| formula | case | method | remark | result |
|---|---|---|---|---|
| TiN(111) ending in a complete oxygen layer at the would-be nitrogen sites, with every third O atom bonded to H | reaction O-H* + HfCp2Cl2 → O-Hf(C5H5)Cl2* + CpH (HfCp2Cl2 = dichlorobis(cyclopentadienyl)hafnium), cell footprint 0.93 nm² | RPBE//r2SCAN+rVV10 | not checked against measurements | reaction energy (from the separated reactants to the adsorbed products) 0.50 eV; reaction energy (from the separated reactants to the separated products) 0.12 eV; desorption energy of the gaseous product -0.38 eV |
| the second transition state in the aqueous cleavage of the Si-Si bond of Si(SiH3)F2-SiH3 (a cluster model of silicon) by OH⁻ | 3 further explicit waters, etchant at 1 mol/L, associative path; at this point: Si-Si breaks | B3LYP-D4/C-PCM | - | Si-Si distance (bond to the leaving group) 3.247 Å; magnitude of the imaginary frequency 96 cm-1 |
| homonuclear pair of neutral bismuth atoms in isolation | ΔE = E_pair − ΣE_atom, lowest electronic state identified | scalar-relativistic Hartree-Fock | not checked against measurements; lacks spin-orbit coupling, which matters here | interaction energy (2 Å apart) 7.841 eV; interaction energy (2.2 Å apart) 3.124 eV; interaction energy (2.4 Å apart) 0.981 eV; interaction energy (2.6 Å apart) 0.065 eV |
| polar orthorhombic (Pca21) Hf0.5Zr0.5O2 with Al on 6.25% of the cation sites, Sc on 6.25% of the cation sites and compensating vacancies on 3.12% of the O sites | stress-free, one quasi-random Hf14Zr14Al2Sc2O62 cell, uniform polarization reversal through the tetragonal structure | r2SCAN+rVV10 | not checked against measurements; a more distorted form of the stress-free polar phase is lower; probably an upper bound | switching barrier 51.2 meV per formula unit |
| Ge(111), with one H on each top Ge atom | etch step (*Ge)3GeH + HF(g) + HF(g) → (*Ge)3GeF + HF(g) + H2(g) (HF replacing H, with a second HF as the proton's relay), 1.25 nm² cell | rev-vdW-DF2//r2SCAN+rVV10 | not checked against measurements | co-adsorption energy of both molecules before reaction (negative if bound) -0.50 eV; reaction energy (from the separated reactants to the separated products) -0.42 eV; reaction energy (from the separated reactants to the adsorbed products, before desorption) -0.90 eV; desorption energy of both gaseous products 0.48 eV |
| Si(100)(2×1) with 0.5 ML OH and 0.5 ML H paired on each dimer, with OH confined to one side of the row | C atom (in C5H9N2, which has no bond to the surface; bonded to 3 H and N; C-N 1.46 Å) of reacted 1,3-dimethylimidazol-2-ylidene (turned into C5H9N2 (with H from the slab, with no bond to the surface)), adsorption density 0.85 nm⁻² | HSE06 ΔSCF on r2SCAN+rVV10 geometries | other products may be lower | core-level C 1s binding energy (from the vacuum level of the adsorbate-free surface, calibrated to one measured line) 291.48 eV |
| Si4O5N2 in non-crystalline form | one H2O molecule, at one cell's bottleneck, in a ring of 9 Si, 2 N and 7 O atoms, centred 2.12 Å from the nearest atom of the undisturbed glass, closest contact O to Si 2.03 Å | r2SCAN on r2SCAN+rVV10 geometries | not checked against measurements; a learned potential made the glass; for the intact gas, which may also react with the glass; a lower path may be missing; the top is approximate, as no saddle converged | barrier to permeation (highest point of the easiest path through the glass, relative to the free gas) 0.28 eV; barrier to diffusion (highest point of the easiest path through the glass, relative to the lowest site) 1.21 eV |
| the gas-phase dissociation AlH3(NMe3)⁺ → AlH2(NMe3) + H⁺ | - | ωB97M-V//ωB97X-D3(BJ) | not checked against measurements | dissociation energy at 0 K 8.69 eV |
| amorphous hydrogenated silicon with 10 at.% hydrogen content (simulated as H12Si108) | one Ne atom, at one cell's bottleneck, in a ring of 9 Si atoms, centred 2.25 Å from the nearest atom of the undisturbed glass, closest contact Ne to Si 2.47 Å, at the transition state | r2SCAN+rVV10 | a learned potential made the glass | Bader charge of Ne -0.13 e; largest displacement of an atom of the glass 0.30 Å; strain energy of the glass 0.56 eV |
| F⁻ attack on a ZrF3-OZr(OH)3 cluster representing ZrO2 with Zr–O bond rupture in aqueous medium | 3 additional explicit H₂O, etchant at 1 mol L⁻¹, path starting with binding of the new group at the metal center | ωB97M-V/C-PCM//B3LYP-D4 | this method missed its lab check; the metal has fewer neighbors than in many solids, so may react far more easily than its film; the metal may hold too few waters; ωB97M-V's barriers on metals are below measured ones; forms with a further bridge, which can be much lower, were left out | Gibbs energy barrier at 25 °C (largest rise from the reactants or any minimum reached first) 81.3 kJ/mol; log10 of the Eyring rate per bond in s⁻¹ (25 °C, 1 mol/L of etchant) -1.4 |
| gas-phase dissociative ionization e⁻ + SnH2Et → SnH2 + C2H5⁺ + 2 e⁻ | - | ωB97M-V//ωB97X-D3(BJ) | not checked against measurements | thermochemical threshold energy at 0 K 9.54 eV |
| perovskite SrTiO3 with 6 Y for Sr and 6 Al for Ti in 8 formula units | one quasi-random cell, stress-free, space group Pm, pseudocubic axes a ≤ b ≤ c | PBEsol on r2SCAN+rVV10 geometries | not checked against measurements | mean Born effective charge of Al along a 2.93 e; mean Born effective charge of Al along b 3.22 e; mean Born effective charge of Al along c 3.23 e; mean Born effective charge of Ti along a 6.44 e; mean Born effective charge of Ti along b 5.33 e; mean Born effective charge of Ti along c 4.90 e |